[PBE] Zr2CN (C2/m, monoclinic): minimum distance from Zr to its nearest neighbors = 2.309 Å, d_max from Zr to its first coordination shell = 2.353 Å